orthorhombic Cr₃CAs (#63) / hybrid DFT (HSE06) (remark: not the ground state) / theoretical electronic band gap: 0.00 eV
tetragonal Zr-Mn-Pt compound ZrMnPt₂ (100) (#119), 3.9 Å film / hybrid DFT (HSE06) / theoretical electronic band gap: 0.00 eV
orthorhombic NaLiO₂ (sodium lithium oxide) (#63) / GW (G0W0@r²SCAN) / theoretical electronic band gap: 5.29 eV
tetragonal La₅PSe₄ (001) (#139), 15.0 Å film / hybrid DFT (HSE06) / theoretical electronic band gap: 0.00 eV
monoclinic Mn-Pd-Ag compound Mn₂Pd₆Ag (001) (#12), 7.8 Å film / HSE03 (remark: not the ground state) / theoretical electronic band gap: 0.00 eV
monoclinic Ni-Pt-Ag-Cu compound NiPtAg₄Cu₁₀ (#6) / OFR2 / theoretical electronic band gap: 0.00 eV
Ti4Fe2Ir4Pd2Zn3Ga (Fmm2) / HISS / theoretical electronic band gap: 0.00 eV
cubic barium hexafluorostannate (#225) / DFT (r2SCAN) / theoretical electronic band gap: 6.75 eV
monoclinic In₂F₃ (indium fluoride) (#12), (010) surface plane, 4.3 Å film / hybrid DFT (HSE06) / theoretical electronic band gap: 2.88 eV
rhombohedral InAlTe₃ (indium aluminum telluride) (#160), isolated sheet, 2 layers / HSE06+D3(BJ) / theoretical electronic band gap: 0.00 eV
K2HgCl4 (C2/m), (010) surface, 10.4 Å film / hybrid DFT (HSE06) / theoretical electronic band gap: 4.05 eV
Mg4PdZn2 (R-3m) / hybrid DFT (HSE06) / theoretical electronic band gap: 0.00 eV
Fr4RbBr5 (Immm), (001) surface, 12.8 Å film / DFT (r2SCAN) / theoretical electronic band gap: 4.05 eV
hexagonal Sc₂S (scandium sulfide) (#194) / HSEsol / theoretical electronic band gap: 0.00 eV
monoclinic Sc-Pd-Cu compound Sc₈PdCu₂ (110) (#12), 4.5 Å film / DFT (PBEsol) / theoretical electronic band gap: 0.00 eV
orthorhombic Fe-Pt-Mn compound FePt₂Mn (#65) / hybrid DFT (HSE06) / theoretical electronic band gap: 0.00 eV